Computed values

Compound, Theory, Remark, Reaction energy (each species adsorbed separately) [eV]
elementary step BCl(ads) + H(ads) → HCl(ads) + B(ads) on Ru(0001), rev-vdW-DF2, not checked against measurements, 1.65
the reaction ZrCl4* → ZrCl3* + Cl* on Si-terminated ZrSi2(021) (axes c < a < b), r²SCAN+rVV10//rev-vdW-DF2, this method puts whole depositions too far uphill, -0.80